First-principles data

## BiNiTe (P3m1), (11-20) surface, slab thickness = 12.0 Å
HSE06 results
remark: doubtful: it includes the strain energy of another functional's geometry
surface energy γ: 0.6 J/m²